DFT results

SnZn$_{4}$Se$_{5}$ (space group I4/mmm) by GAM -> computed VBM–CBM gap 0.00 eV
Mn$_{4}$VFeSi$_{2}$N$_{2}$ (space group I422) by r²SCAN -> computed VBM–CBM gap 0.00 eV
TiNi$_{2}$Al$_{5}$ (space group P2/m) by GGA-PBEsol -> DOS within ~0.2 eV of E$_{F}$ 0.610 states/eV per atom, G$_{VRH}$ 55.65 GPa, modulus of elasticity (Hill average) 145.3 GPa, polycrystalline Poisson's ratio ν (Hill average) 0.306, polycrystalline longitudinal elastic wave velocity v$_{l}$ 6.676 km s⁻¹, transverse sound velocity v$_{t}$ of the polycrystalline aggregate 3.531 km s⁻¹
Li$_{3}$AsSSe$_{3}$ (space group Amm2), Cm order with 42% unlike pairs by r²SCAN -> enthalpy of formation -0.71 eV/atom